With harmonic transition-state theory on rev-vdW-DF2, we obtain for the reaction CH3OH* → CH3O* + H* on Mo(111) (remark: this method missed its lab check on barriers) a log10 k_f(200 °C) in s⁻¹ of 10.4, a log10 k_f(300 °C) in s⁻¹ of 10.8, a log10 k_f(400 °C) in s⁻¹ of 11.2, a log10 of the reverse rate constant in s⁻¹ at 300 °C, per site at unit coverages of 0.3 and a log10 of the reactive sticking coefficient at 300 °C of 0.0.
With optB88-vdW//rev-vdW-DF2, we obtain for the elementary step CH2CCHCCH2* → CH2CCHCCH* + H* on the Si-terminated (011) surface of PtSi (axes b < a < c) (remark: the same calculation in rev-vdW-DF2 missed its lab check) a reaction barrier measured from the adsorbed reactant of 1.46 eV.